DFT results

MgZnSeS [P1] by DFT (r2SCAN) (remark: without LO-TO splitting) → maximum zone-center phonon frequency (no LO-TO splitting) 353 1/cm